Simulation summary

Task: estimate the r2SCAN+rVV10 result for an isolated slab with 5 metal-atom layers built from bulk P21/c Hf0.5Zr0.5O2 in the (111) orientation (Hf and Zr on alternating planes, each surface covered with 3 H2O per 49 Å² cell) (remark: not checked against measurements; sensitive to the arrangement of H; the k-mesh can miss a band edge).
Answer: EA (bulk band edge, higher-vacuum-level surface) 2.46 eV and electron affinity E_vac − EC (bulk EC, lower of the two faces' vacuum levels) 2.42 eV

Task: estimate the one-shot HSE06 on r2SCAN+rVV10 orbitals and geometries result for an isolated slab with 6 metal-atom layers built from bulk P21/c HfO2 in the (001) orientation (HCl coverage of 2 per 26 Å² on each side) (remark: not checked against measurements; sensitive to the arrangement of H; the k-mesh can miss a band edge).
Answer: Eea relative to the bulk conduction-band edge (mean of both sides) 3.94 eV

Task: estimate the r2SCAN+rVV10 result for a vacuum-separated ZrO2 (111) slab containing 5 cation planes and constructed from the non-centrosymmetric orthorhombic structure (space group Pca2_1) (c as the polar axis, biaxial strain of +3%, no adsorbates) (remark: not checked against measurements; the k-mesh can miss a band edge).
Answer: electron affinity (EA) based on the bulk conduction band edge, on the face with positive polarisation charge 2.48 eV and Eea relative to the bulk conduction-band edge (negatively polarised face) 2.86 eV

Q: What does r2SCAN+rVV10 give for an isolated TiO2(001) slab of 6 cation layers cleaved from bulk anatase (I41/amd) (bare slab subjected to a biaxial strain of +2%) (remark: not checked against measurements; the k-mesh can miss a band edge)?
A: The Eea relative to the bulk conduction-band edge (mean of both sides) is 4.72 eV.